DFT results

Q: What does r²SCAN give for CsMnS₃C₃N₃ [P2₁/c]?
A: The density of states effective mass for electrons is 11 m₀, the Nc at 300 K is 9.6e+20 cm^-3, the energy difference from the first conduction band to the next with the same spin is 0.00 eV, the DOS effective mass m*_DOS (holes) is 12 m₀, the VB effective density of states at 300 K is 1e+21 cm^-3 and the ΔE to next VB (same spin) is 0.00 eV.

Q: What does r2SCAN shifted to the HSE06 gap give for LiAg2GaF6 [P21/c]?
A: The direct optical absorption onset E_onset at 1 μm⁻¹ is 4.94 eV, the computed E_onset − Eg is 0.77 eV, the direct optical absorption onset E_onset at 10 μm⁻¹ is 7.06 eV, the α_dir(589 nm) is 0.00 per μm and the limiting efficiency of a 0.5-micrometre-thick solar cell based on the direct absorption spectrum is 0.0 %.

Task: estimate the r2SCAN+rVV10 result for C₈H₈CdN₄S₂ [C2/c].
Answer: G-modulus 6.7 GPa, Young's modulus (Y) 17.9 GPa, Poisson's coefficient ν 0.34, mass per unit volume 2.06 g cm⁻³, B 16.2 GPa and elastic anisotropy (universal index) 1.9

Task: estimate the r²SCAN result for Tl3MgIn3Br8 [R-3m].
Answer: r2SCAN Eg w/o SOC 2.07 eV

Task: estimate the r2SCAN+rVV10 result for rock-salt neptunium monotelluride.
Answer: Np 6d projected DOS at the Fermi level (states/eV per Np atom) 0.74, Np 5f projected DOS at the Fermi level (states/eV per Np atom) 0.70, Te 5s projected DOS at the Fermi level (states/eV per Te atom) 0.004 and Te 5p projected DOS at the Fermi level (states/eV per Te atom) 0.072

Task: estimate the r2SCAN+rVV10 shifted to the HSE06 gap result for CsBr₄ [P2₁/c].
Answer: n(589 nm) at 42° from c 1.69, RI at 589 nm (vibration direction 18° from a) 2.67 and refractive index along the b axis at 589 nm 2.68

Task: estimate the r2SCAN+rVV10 result for C4H12N2S2Zn [C2/c].
Answer: me*[001] 0.88 m₀, electron effective mass along b 1.4 m₀ and conduction-band effective mass along the bc-plane normal 16 m₀

Q: What does r²SCAN give for Ir₅Ni₅La₂ [Pmmm]?
A: The ε2 at 0.5 eV excluding the intraband (Drude) term is 102, the ε2 at 0.75 eV excluding the intraband (Drude) term is 69, the ε2 at 1 eV excluding the intraband (Drude) term is 54, the ε2 at 1.25 eV excluding the intraband (Drude) term is 50, the ε2 at 1.5 eV excluding the intraband (Drude) term is 37 and the ε2 at 2 eV excluding the intraband (Drude) term is 29.

Q: What does HSE06 give for Sn₄Ir₃RhCa₂ [P4̄m2]?
A: The computed band gap is 0.00 eV.

Q: What does r²SCAN give for Pd₂CsF₅ [Imma]?
A: The rate of change of the band gap with pressure is -41.0 meV/GPa, the computed volume deformation potential of the band gap aV is 1.51 eV, the computed direct-gap volume deformation potential aV is 1.99 eV, the relative change in magnetic moment per unit volumetric strain, (dM/M)/(dV/V) is 0.05 and the B is 36.7 GPa.

Q: What does r²SCAN give for Ag₃Mg₅ [I4/mcm]?
A: The G-modulus is 33.3 GPa, the Young's modulus (Y) is 84.2 GPa, the Poisson's coefficient ν is 0.27, the mass per unit volume is 4.78 g cm⁻³, the B is 59.9 GPa and the elastic anisotropy (universal index) is 0.95.

Task: estimate the r²SCAN result for RuU₂C₂ [I4/mmm].
Answer: magnetic moment 0.00 μB/atom

Task: estimate the r2SCAN+rVV10 result for AlPd₅I₂ [I4/mmm].
Answer: average QTAIM atomic volume of Pd 17.5 Å³, average QTAIM atomic volume of Al 6.7 Å³ and average QTAIM atomic volume of I 34.0 Å³

Task: estimate the r2SCAN+rVV10 result for Rb2LiHgBr5 [Cmc21].
Answer: per-atom electron population of the occupied Rb(4p) states 6.0, occupied Rb 4p band centre relative to the VBM -8.93 eV, per-atom electron population of the occupied Hg(5d) states 10, occupied Hg 5d band centre relative to the VBM -5.34 eV, per-atom electron population of the occupied Br(4p) states 5.7 and occupied Br 4p band centre relative to the VBM -1.05 eV

Q: What does r²SCAN give for AlCr₈Ti₃ [R3m]?
A: The reflectance at 450 nm is 61 %, the reflectance at 550 nm is 65 %, the reflectance at 633 nm is 66 % and the reflectance at 650 nm is 66 %.

Task: estimate the r2SCAN+rVV10 result for BiSr₂H [P4/nmm].
Answer: per-atom electron population of the occupied Bi(6s) states 1.8, occupied Bi 6s band centre relative to the VBM -9.70 eV, per-atom electron population of the occupied Bi(6p) states 4.9, occupied Bi 6p band centre relative to the VBM -1.10 eV, per-atom electron population of the occupied H(1s) states 1.7 and occupied H 1s band centre relative to the VBM -3.89 eV

Q: What does r²SCAN give for PtRh₃Ni₂ [C2/m]?
A: The V/N is 13.2 A^3/atom.

Task: estimate the r²SCAN result for Co₂MgY₂ [Immm].
Answer: V/N 20.2 A^3/atom

Q: What does r²SCAN give for MnCoS₄ [P2₁/c]?
A: The E_f is -0.51 eV per atom.

Q: What does r²SCAN give for Sc₄NS₃ [Cmmm]?
A: The position of the reflectivity dip is 450 nm and the reflectance R(λ_dip) is 16 %.

Task: estimate the r²SCAN result for Sn₃Ru₄Mg [I4/mmm].
Answer: bulk modulus K 184 GPa

Task: estimate the r²SCAN result for TiRb₂Cl₂F₄ [C2/m].
Answer: density of states effective mass for electrons 29 m₀, Nc at 300 K 3.9e+21 cm^-3, energy of the next conduction band above the lowest one 0.00 eV, effective mass (holes) 7.7 m₀, DOS effective mass m*_DOS (holes) 11 m₀ and VB effective density of states at 300 K 8.9e+20 cm^-3

Q: What does r²SCAN give for CuPtRhSc [F4̄3m]?
A: The mean net atomic charge of Sc from Bader analysis is 1.64 e, the mean net atomic charge of Rh from Bader analysis is -0.65 e, the mean net atomic charge of Pt from Bader analysis is -1.13 e and the mean net atomic charge of Cu from Bader analysis is 0.14 e.

Task: estimate the r²SCAN result for Al₃CoY₃Ge₂ [P6̄2m].
Answer: Ge quadrupolar coupling magnitude 45.9 MHz and max. NQR freq. (Ge) 7.65 MHz

Task: estimate the r²SCAN result for Dy₂OSeF₂ [P6₃/m].
Answer: E_f -3.77 eV per atom

Q: What does r2SCAN shifted to the HSE06 gap give for Ag₂BaO₂ [I4₁/amd]?
A: The RI (long-wavelength limit) is 2.25, the ε∞ is 5.04, the real refractive index (589 nm) is 2.36, the optical birefringence (λ → ∞) is 0.013, the refractive-index anisotropy at 589 nm is 0.003 and the Abbe value is 14.

Q: What does r²SCAN give for In₅Pt₂La₄ [P2/m]?
A: The reflectance at 450 nm is 47 %, the reflectance at 550 nm is 51 %, the reflectance at 633 nm is 57 % and the reflectance at 650 nm is 59 %.

Q: What does r²SCAN give for MnCo2ZnN [P4/mmm]?
A: The elastic stiffness constant C11 is 349 GPa, the elastic stiffness constant C12 is 120 GPa, the elastic stiffness constant C13 is 78.1 GPa, the elastic stiffness constant C33 is 355 GPa, the elastic stiffness constant C44 is 63.7 GPa and the elastic stiffness constant C66 is 75.0 GPa.

Task: estimate the r²SCAN result for GaV₂Ta [P4/mmm].
Answer: avg. Im ε_inter for λ from 800 to 2500 nm 30

Q: What does r²SCAN give for Pt₃RhW [C2/c]?
A: The ε2 at 0.5 eV excluding the intraband (Drude) term is 120, the ε2 at 0.75 eV excluding the intraband (Drude) term is 76, the ε2 at 1 eV excluding the intraband (Drude) term is 60, the ε2 at 1.25 eV excluding the intraband (Drude) term is 47, the ε2 at 1.5 eV excluding the intraband (Drude) term is 41 and the ε2 at 2 eV excluding the intraband (Drude) term is 48.

Task: estimate the r²SCAN result for Ge2PoO6 [P-31m].
Answer: ΔE_hull 0.0 meV/atom, cohesive energy 4.58 eV per atom, mass per unit volume 7.34 g cm⁻³ and formation energy E_f calculated with spin–orbit coupling (SOC) -1.500 eV per atom

Q: What does r2SCAN+rVV10 give for C₁₇H₂₁NO [P1̄]?
A: The ΔE_hull is 106 meV/atom, the cohesive energy is 4.83 eV per atom and the mass per unit volume is 1.33 g cm⁻³.